| Formula | Space group | Method | Calculated E$_{gap}$ [eV] |
|---|---|---|---|
| RbGe$_2$Br$_5$ | Cmcm | r2SCAN+rVV10 | 1.73 |
| Li$_2$AgYBr$_6$ | C2 | r2SCAN+rVV10 | 3.95 |
| ordered K$_{2.75}$Li$_{0.25}$MnO$_4$ | I$\bar{4}$2m | HSE06 | 3.78 |
| Fr$_2$SnAs$_2$S$_6$ | P$\bar{3}$m1 | HSE06 | 1.20 |